anatase TiO2 in I41/amd, Co on Ti's site, net spin 1 μB at charge 0 and 2 μB at charge -1, in a metastable form at charge -1
functional: HISS
remark: the same atoms are lower as another defect; a lower electronic state was found; the host also self-traps holes; such values missed their lab check
vertical luminescence energy for valence-band hole capture, initial defect charge -1: 0.47 eV
vertical optical ionization energy, hole to the valence band, initial charge state 0: 2.69 eV

wurtzite GaN in P63mc, Ge on Ga's site next to interstitial N, net spin 1 μB at charge +1 and 0 μB at charge 0
functional: r²SCAN
remark: such energies were too low in their lab check
vertical photoluminescence energy for electron capture at charge +1: 0.34 eV
vertical absorption energy for exciting an electron from the defect at charge 0 to the conduction band: 1.81 eV
vertical luminescence energy for valence-band hole capture, initial defect charge 0: 0.55 eV
vertical optical ionization energy, hole to the valence band, initial charge state +1: 2.03 eV

zinc blende ZnS in F-43m, No. 216, zinc-site copper, N↑ − N↓ equivalent to 1 μB at q = 0 and 0 μB at q = -1
functional: DD-r²SCAN
remark: such values missed their lab check
vertical photoluminescence energy for electron capture at charge 0: 2.32 eV
vertical absorption energy for exciting an electron from the defect at charge -1 to the conduction band: 2.85 eV
vertical luminescence energy for valence-band hole capture, initial defect charge -1: 1.08 eV
vertical optical ionization energy, hole to the valence band, initial charge state 0: 1.61 eV

4H-SiC, silicon-site vanadium neighboring a carbon-site vacancy, h site of C, k site of Si, net magnetization 1 μB in the +2 charge state and 2 μB in the +1 charge state, +1 charge state in a metastable structure
functional: r²SCAN
remark: such energies were too low in their lab check
vertical photoluminescence energy for electron capture at charge +2: 2.10 eV
vertical optical ionization energy, hole to the valence band, initial charge state +2: 0.51 eV

baddeleyite (ZrO2), zirconium-site iridium, N↑ − N↓ equivalent to 1 μB at q = 0 and 0 μB at q = -1
functional: HSE06
remark: such energies were too low in their lab check
vertical photoluminescence energy for electron capture at charge 0: 1.87 eV
vertical absorption energy for exciting an electron from the defect at charge -1 to the conduction band: 3.51 eV

monoclinic HfO2, carbon–lanthanum defect pair (C_{O}–La_{Hf}), 4-coordinate O site, mean O–Hf bond length 2.20 Å, spin-only moments 0 μB (charge -1) and 1 μB (charge -2), charge -1 in a higher-lying local minimum
functional: r²SCAN
remark: a lower electronic state was found; the host also self-traps holes; such energies were too low in their lab check
vertical luminescence energy for valence-band hole capture, initial defect charge -2: 1.13 eV
vertical optical ionization energy, hole to the valence band, initial charge state -1: 2.68 eV

alpha-quartz SiO2 in P3221, As on Si's site next to C on O's site, net spin 1 μB at charge +2 and 0 μB at charge +1
functional: HISS
remark: it has rearranged away from the named sites; the same atoms are lower as another defect; such values missed their lab check
vertical photoluminescence energy for electron capture at charge +2: 5.84 eV
vertical absorption energy for exciting an electron from the defect at charge +1 to the conduction band: 8.78 eV
vertical luminescence energy for valence-band hole capture, initial defect charge +1: 0.20 eV
vertical optical ionization energy, hole to the valence band, initial charge state +2: 3.13 eV

zinc blende GaAs in F-43m, No. 216, sulfur–hydrogen defect pair (S_{As}–H_{i}), spin-polarized, total moment 0 μB at charge state +2 and 1 μB at charge state +1, not the lowest-energy structure but a metastable one at charge state +1
functional: DD-r²SCAN
remark: one charge is never the lowest (negative U); the pair isn't bound at some charges; such values missed their lab check
vertical photoluminescence energy for electron capture at charge +2: 0.15 eV
vertical absorption energy for exciting an electron from the defect at charge +1 to the conduction band: 0.88 eV
vertical luminescence energy for valence-band hole capture, initial defect charge +1: 0.47 eV
vertical optical ionization energy, hole to the valence band, initial charge state +2: 1.20 eV

β-Ga2O3 in C2/m, Re on Ga's site, on the Ga site with 4 O neighbours at a mean 1.84 Å, net spin 0 μB at charge +4 and 1 μB at charge +3, in a metastable form at charge +3
functional: r²SCAN
remark: such energies were too low in their lab check
vertical photoluminescence energy for electron capture at charge +4: 1.21 eV

cubic In2O3, indium–oxygen divacancy (V_{In}–V_{O}), 6-fold O-coordinated In site, mean distance 2.19 Å, total magnetic moment 2 μB for q = +3 and 1 μB for q = +2
functional: HSE06
remark: the same atoms are lower as another defect; such energies were too low in their lab check
vertical photoluminescence energy for electron capture at charge +3: 1.19 eV

ordered Hf0.5Zr0.5O2 in Pc, No. 7, hafnium-site lanthanum, N↑ − N↓ equivalent to 1 μB at q = 0 and 0 μB at q = -1
functional: r²SCAN
remark: the same atoms are lower as another defect; such energies were too low in their lab check
vertical photoluminescence energy for electron capture at charge 0: 3.19 eV

beta-Si3N4 in P63/m, Si on N's site next to interstitial H, on the N site with 3 Si neighbours at a mean 1.73 Å, net spin 0 μB at charge +2 and 1 μB at charge +1, in a metastable form at charge +1
functional: r²SCAN
remark: one charge is never the lowest (negative U); the pair isn't bound at some charges; such energies were too low in their lab check
vertical photoluminescence energy for electron capture at charge +2: 1.71 eV
vertical absorption energy for exciting an electron from the defect at charge +1 to the conduction band: 4.21 eV
vertical luminescence energy for valence-band hole capture, initial defect charge +1: 0.78 eV
vertical optical ionization energy, hole to the valence band, initial charge state +2: 3.27 eV